DFT results

We ran HSE on silicon replacing gallium (Si$_{Ga}$) (site 3 of 3) in Al$_5$Ga$_3$P$_5$As$_3$ (space group #8) (substituted fraction x = 1/6) and found that its substitution energy is 1.72 eV.
When carbon replacing selenium (C$_{Se}$) (next to 1 Ti and 2 Zr) in TiZrSe$_4$ (space group #10) (substituted fraction x = 1/16) is calculated with HSE (remark: doubtful: it includes the strain energy of another functional's geometry), the substitution energy is 4.68 eV.